crystal	symmetry	case	method	remark	result
In6AlP3As4	Cm	-	optB88-vdW	-	N(E) within ~0.4 eV of EF 0.447 states/eV per atom
Ti5Ge3	P63/mcm	-	LDA	-	N(E) within ~0.4 eV of EF 0.767 states/eV per atom
Ta13Mo3	Amm2	-	PBEsol	-	N(E) within ~0.4 eV of EF 1.113 states/eV per atom
ordered ScSe0.8S0.2	I4/m	-	r2SCAN+SOC	-	N(E) within ~0.4 eV of EF 0.488 states/eV per atom
BaPtBi3	P1	K_Ba center, substitution level 1/6	PBEsol	-	N(E) within ~0.4 eV of EF 0.485 states/eV per atom
Rh4Ni	I4/mmm	neutral C_i center, 25-atom simulation cell	PBEsol	-	N(E) within ~0.4 eV of EF 1.371 states/eV per atom
Sc5Pd2Au	I4/mcm	neutral V_Sc center (12-fold site), 32-atom simulation cell	PBEsol	-	N(E) within ~0.4 eV of EF 1.155 states/eV per atom
TiSi3TaC5	P3m1	Mo substituting for Ta, 1 in 4	r²SCAN	-	N(E) within ~0.4 eV of EF 0.180 states/eV per atom
TiMo3Se5Te3	P1	neutral V_Mo center (site 1 of 3), 24-atom simulation cell	vdW-DF-cx	-	N(E) within ~0.4 eV of EF 0.673 states/eV per atom
Ba2PtPdGa6	R-3m	neutral V_Pt center, 40-atom simulation cell	PBEsol	-	N(E) within ~0.4 eV of EF 0.360 states/eV per atom
MgHf2Pd9	P4/mmm	Li_Pd center (site 2 of 4), substitution level 1/18	PBEsol	-	N(E) within ~0.4 eV of EF 0.404 states/eV per atom
Sc3Zn2Ga	P4/mmm	neutral H_i center, 24-atom simulation cell	HSE06	-	N(E) within ~0.4 eV of EF 0.453 states/eV per atom
Mg4CuGa	C2/c	neutral Ga_Mg center (12-fold site), 24-atom simulation cell	HSE06	-	N(E) within ~0.4 eV of EF 0.307 states/eV per atom
Ba3Sr3Ir3Al2Ga	Cm	-	HSE06	-	N(E) within ~0.4 eV of EF 0.655 states/eV per atom; alloy formation enthalpy from the R3m parent compounds BaSrIrGa and BaSrIrAl -2.383 meV/atom
Zr5Cu3	P4/mmm	neutral V_Zr center (site 1 of 3), 32-atom simulation cell	LDA	-	N(E) within ~0.4 eV of EF 0.877 states/eV per atom
Ta6MoC7	C2/m	neutral V_C center (site 3 of 4), 42-atom simulation cell	r²SCAN	-	N(E) within ~0.4 eV of EF 0.323 states/eV per atom
IrCoNiAl3	Amm2	neutral V_Al center (next to 6 Al, 2 Co, 2 Ir and 4 Ni), 24-atom simulation cell	HSE06	-	N(E) within ~0.4 eV of EF 0.211 states/eV per atom; spin polarization P close to the Fermi level 22.98 %; M_tot per cell 4.313 μ_B; largest local spin magnetic moment μ_spin 1.441 μ_B
Sn2Si5C4Ge3	P1	-	PBEsol	-	N(E) within ~0.4 eV of EF 0.173 states/eV per atom
YScB4	P6/mmm	Hf_Y center, substitution level 1/9	r²SCAN	-	N(E) within ~0.4 eV of EF 0.279 states/eV per atom
La4Ni3PdZn2	Cm	-	r²SCAN	-	N(E) within ~0.4 eV of EF 0.747 states/eV per atom; Hill-averaged shear modulus GH 19.95 GPa; polycrystalline Young's modulus (Hill) 55.02 GPa; maximum phonon frequency at Γ (simulation cell) 179.6 cm-1; alloy formation enthalpy from the Immm parent compounds La2Ni2Zn and La2Pd2Zn 3.175 meV/atom; Poisson's ratio (Hill) 0.379
Hf4SnC2Bi	P-6m2	neutral Bi_Sn center, 32-atom simulation cell	PBEsol	-	N(E) within ~0.4 eV of EF 0.405 states/eV per atom
CrMn2InN	Cmmm	-	PBEsol	-	N(E) within ~0.4 eV of EF 0.853 states/eV per atom; largest local spin magnetic moment μ_spin 1.874 μ_B
TiV2Sn	P42/mmc	Nb_Ti center, x_Nb = 25%	PBEsol	doubtful: the cells may differ in a second way, such as a distortion that only some of them made, so their differences needn't come from the stated change	N(E) within ~0.4 eV of EF 1.313 states/eV per atom
B2 PdIn	-	Y_In center, substitution level 1/16	r2SCAN+SOC	-	N(E) within ~0.4 eV of EF 0.331 states/eV per atom
La4RhGa3	Pmm2	Sc_La center (next to 7 Ga), substitution level 1/16	PBEsol	-	N(E) within ~0.4 eV of EF 0.955 states/eV per atom
Ta3MoRh2Co2	Fmm2	-	PBEsol	-	N(E) within ~0.4 eV of EF 0.842 states/eV per atom; maximum phonon frequency at Γ (simulation cell) 247.0 cm-1; alloy formation enthalpy from the Pmmm parent compounds Mo2RhCo and Ta2RhCo -9.825 meV/atom
hcp Ag	P63/mmc	-	OFR2	-	N(E) within ~0.4 eV of EF 0.282 states/eV per atom
Pd3Si4	C2/m	-	r2SCAN-L	-	N(E) within ~0.4 eV of EF 0.335 states/eV per atom
TiTe2	P63mc	-	optPBE-vdW	doubtful	N(E) within ~0.4 eV of EF 0.535 states/eV per atom
Ni2AgCuIn8	P422	-	OFR2	-	N(E) within ~0.4 eV of EF 0.449 states/eV per atom
Ag3Au3Cu	Imm2	-	PBEsol	-	N(E) within ~0.4 eV of EF 0.269 states/eV per atom; Hill-averaged shear modulus GH 31.79 GPa; polycrystalline Young's modulus (Hill) 89.00 GPa; maximum phonon frequency at Γ (simulation cell) 173.3 cm-1; Poisson's ratio (Hill) 0.400; longitudinal acoustic velocity (polycrystalline average) 3.635 km/s
NbAu2	I4/mmm	W_Nb center, substitution level 1/9	vdW-DF2	-	N(E) within ~0.4 eV of EF 0.691 states/eV per atom